Calculated properties

VS2 (space group Pa-3), spins tetrahedral by PBEsol → calculated band gap E_g 0.39 eV
BiCaSbZn (space group I4/mmm) by r2SCAN → DOS near E_F (about ±0.2 eV) 0.119 states/eV per atom, shear modulus (VRH average) 20.54 GPa, Young's modulus (Voigt–Reuss–Hill average) 52.95 GPa, c11 90.85 GPa, c12 43.86 GPa, c13 19.32 GPa